We ran r²SCAN on Na3Pu2TiS6 (space group C2/m) and found that its cell volume per atom is 22.1 Å³/atom.
When orthorhombic Pt$_{2}$Cu$_{5}$Zn (space group Pbam) is calculated with r²SCAN, the cell volume per atom is 12.7 Å³/atom.
We ran r²SCAN on orthorhombic Sr$_{3}$AuZn (space group Pmmn) and found that its cell volume per atom is 36.2 Å³/atom.
When monoclinic CoGa$_{2}$F$_{9}$ (space group C2/m) is calculated with r2SCAN+U, the cell volume per atom is 13.5 Å³/atom.
We ran r²SCAN on CaZn11Al (space group C2/m) and found that its cell volume per atom is 15.5 Å³/atom.
When triclinic Mn$_{3}$Fe$_{2}$Sb(PO$_{4}$)$_{6}$ (space group P1) is calculated with r2SCAN+U, the cell volume per atom is 12.3 Å³/atom.
When cubic Ba$_{2}$InTeO$_{6}$ (space group Fm-3m) is calculated with r²SCAN, the cell volume per atom is 14.9 Å³/atom.
When rhombohedral Mg$_{2}$RhZn$_{3}$ (space group R-3m) is calculated with r²SCAN, the cell volume per atom is 15.6 Å³/atom.
We ran r²SCAN on cubic HfNb$_{3}$C$_{4}$ (space group Pm-3m) and found that its cell volume per atom is 11.5 Å³/atom.
We ran r²SCAN on orthorhombic La$_{2}$ScNiIr$_{2}$Sn$_{3}$ (space group Amm2) and found that its cell volume per atom is 21.5 Å³/atom.
We ran r²SCAN on tetragonal Ni$_{2}$RhGe (space group P4/mmm) and found that its cell volume per atom is 12.1 Å³/atom.
When orthorhombic PdTh$_{2}$Se$_{4}$ (space group Fdd2) is calculated with r2SCAN+rVV10, the cell volume per atom is 25.4 Å³/atom.